compound & symmetry & system & functional & remark & result \\
\hline
Ga2Te5 & I4/m & I on Te's site, site 8h at 0.19 0.33 0, in the growth that favours it most & r2SCAN+rVV10 with HSE06 band edges & further charges may be stable & formation energy at the VBM for charge state +1 0.49 eV; formation energy at the VBM for charge state 0 2.00 eV \\
ZrTe2 & P-3m1 & - & r2SCAN+rVV10 & - & exfoliation energy (E$_{exf}$) 21.0 meV Å⁻²; energy of exfoliation 97 meV/atom; N(E$_{F}$) of the monolayer 0.21 per eV per atom; single-layer band overlap 0.18 eV; single-layer work function Φ 4.97 eV \\